compound & case & method & remark & energy relative to the average O site (charge +1) [eV] \\
\hline
H interstitial in low-density amorphous InGaZnO4 (4.75 g/cm³) & average for O sites with 2 In, 1 Ga and 1 Zn nearest neighbors & r2SCAN meta-GGA & a learned potential made the glass; not checked against measurements & 0.20 \\